compound, space group, system, method, remark, substitution energy [eV]
C3 Hf1 Nb2, "P-3m1, no. 164", "Mo_Nb, 1-in-8 replacement", r²SCAN, -, 1.53
Ga1 Hf4 N2 Sn1, "P-6m2, no. 187", "Ta_Hf (site 2 of 2), 1-in-16 replacement", r²SCAN, -, 1.14
Co2 Ge4 La3, "C2/m, no. 12", "Si_Ge (3-fold site), 1-in-12 replacement", r²SCAN, -, -0.10
Pt3 S8 V1, "P-3m1, no. 164", "Bi_Pt (site 1 of 2), 1-in-9 replacement", LDA, doubtful: it includes the strain energy of another functional's geometry, 1.61
Ag1 Ga8 Mg2, "Cmmm, no. 65", "Sn_Ga (site 3 of 3), 1-in-24 replacement", r²SCAN, -, 0.27
LiNi2P2, I4/mmm, "Al substituting for Li, 1 in 5", mBEEF, doubtful: it includes the strain energy of another functional's geometry, 1.50
Al2 As7 Ga6 Sb1, "Pmm2, no. 25", "N_As (site 3 of 4), 1-in-14 replacement", mBEEF, doubtful: it includes the strain energy of another functional's geometry, 1.06
Al3 As5 Ga3 P1, "Pmm2, no. 25", "Zn_Ga (next to 3 As and 1 P), 1-in-6 replacement", r²SCAN, -, 0.98
orthorhombic SiSe₂, "Ibam, no. 72", "Mo_Si, 1-in-12 replacement", r2SCAN+D3(BJ), -, 1.76
MgAl2O4 spinel, Fd-3m, "Co substituting for Mg, 1 in 8", GGA-PBEsol, -, 4.54
Si1 Sn2 Ti3 Zr3, "P-62m, no. 189", "Mo_Zr, 1-in-9 replacement", SevenNet-0 (machine-learned potential), -, 0.81
2H-WS2, P63/mmc, "Gd substituting for W, 1 in 8", rVV10, -, 1.13
orthorhombic BeSiN₂, "Pna2₁, no. 33", "Sn_Si, 1-in-8 replacement", GGA-PBEsol, doubtful: the cell isn't fully relaxed, 4.37
ordered InP₀.₅As₀.₅, "Cm, no. 8", "Fe_In (site 1 of 8), 1-in-16 replacement", r²SCAN, -, 1.43
ordered In₀.₇₅Al₀.₂₅As, "Amm2, no. 38", "Ga_In (site 1 of 2), 1-in-12 replacement", r²SCAN, -, -0.05
layered perovskite Sr₂TiO₄, -, "W_Ti, 1-in-9 replacement", GGA-PBEsol, -, 3.54
LaRu2Sb2, Cmme, "Mn substituting for Ru (5-fold site), 1 in 12", HSE, -, 0.78
akimotoite (MgSiO3), R-3, "Pd substituting for Mg, 1 in 8", HSE, doubtful: it includes the strain energy of another functional's geometry, 6.24
S2 Sm1 Tl1, "R-3m, no. 166", "La_Sm, 1-in-7 replacement", r²SCAN, doubtful: it includes the strain energy of another functional's geometry, -2.22
NbVP, P31m, "W substituting for V, 1 in 9", LDA, doubtful: it includes the strain energy of another functional's geometry, 1.02
C2 Si1 Ti1, "P3m1, no. 156", "Al_Si, 1-in-9 replacement", GGA-PBEsol, -, 1.13
La1 Pt4 Zn6, "P-6m2, no. 187", "Mg_Zn (11-fold site), 1-in-18 replacement", GGA-PBEsol, -, -0.40
ε-CoSi, -, "Sb_Co, 1-in-16 replacement", MACE-MPA-0 (machine-learned potential), -, 5.83
NbGaF6, P312, "W substituting for Nb, 1 in 6", optB88-vdW, doubtful: it includes the strain energy of another functional's geometry, 3.56